MoO2Cl2 adsorbed on a full inhibitor layer of ethanethiol (bound by EtSH → C2H5S* + ½ H2; 5.9 per nm²), less one molecule per cell, on bare Mo(110) (1.54 nm² cell) was studied in r²SCAN+rVV10 (remark: it binds more strongly between the inhibitors; the adsorbed precursor is ionized, so this holds only at about one per cell), where its shortest distance from the molecule's O to an inhibitor's H equals 2.25 Å, its height of the precursor's Mo above the undisturbed layer's top heavy atom equals 1.5 Å and its net Bader charge of the adsorbed molecule equals -0.71 e.